DFT results

When alpha-VSr2O4 (#139) is calculated with DFT-LDA, the electronic density of states near the Fermi level (within about 0.2 eV) is 0.337 states/eV per atom, the spin polarization around the Fermi energy is 75.27 % and the largest on-site spin moment is 0.552 Bohr magnetons.

We ran r2SCAN+SOC on Cd2Pt (#225) (on the lattice of PtGa2) and found that its electronic density of states near the Fermi level (within about 0.2 eV) is 0.308 states/eV per atom and its average vF is 10.77 10⁵ m/s.

We ran DFT (PBE) on TaLiF3 (#194) (-2.4% uniaxial strain along [1-100], other dimensions held) and found that its electronic density of states near the Fermi level (within about 0.2 eV) is 0.888 states/eV per atom, its E_strain is 1.373 meV per atom and its uniaxial normal stress (compression negative) is -1.183 GPa.

We ran AM05 on CuPtOSe (#160) (-0.5% biaxial strain in the (10-10) plane) and found that its electronic density of states near the Fermi level (within about 0.2 eV) is 0.611 states/eV per atom.

When Al2CoRu (#123) is calculated with DFT (PBEsol), the electronic density of states near the Fermi level (within about 0.2 eV) is 0.569 states/eV per atom and the average vF is 3.838 10⁵ m/s.

When Ni2Pd3PtSi3 (#38) (+1% uniaxial strain along [100]) is calculated with DFT (PBEsol), the electronic density of states near the Fermi level (within about 0.2 eV) is 0.222 states/eV per atom, the E_strain is 0.335 meV per atom and the uniaxial normal stress (compression negative) is 0.739 GPa.

We ran DFT-LDA on MoTaS2Se2 (#187) and found that its electronic density of states near the Fermi level (within about 0.2 eV) is 0.447 states/eV per atom.

When TiTaSi2 (#65) is calculated with RPBE, the electronic density of states near the Fermi level (within about 0.2 eV) is 0.548 states/eV per atom.

When AlPtCo2 (#47) (-0.8% biaxial strain in the (100) plane) is calculated with DFT (PBE), the electronic density of states near the Fermi level (within about 0.2 eV) is 1.159 states/eV per atom, the average vF is 2.318 10⁵ m/s, the spin polarization around the Fermi energy is -65.56 % and the largest on-site spin moment is 1.190 Bohr magnetons.

When a 2D form of GeSe2 (+0.8% biaxial strain in its plane) is calculated with DFT (PBEsol) (remark: doubtful), the electronic density of states near the Fermi level (within about 0.2 eV) is 0.295 states/eV per atom.

When ordered Zr0.5Ti0.5Si (#26) (+2% uniaxial strain along [001]) is calculated with DFT (PBEsol), the electronic density of states near the Fermi level (within about 0.2 eV) is 0.311 states/eV per atom, the E_strain is 3.344 meV per atom and the uniaxial normal stress (compression negative) is 3.314 GPa.

We ran DFT-LDA on CaCu5-type Cu5Y (-1.5% biaxial strain in the (0001) plane) (remark: doubtful: the average over energy may be far from the value at the Fermi level itself, and can even change the other way) and found that its electronic density of states near the Fermi level (within about 0.2 eV) is 0.513 states/eV per atom.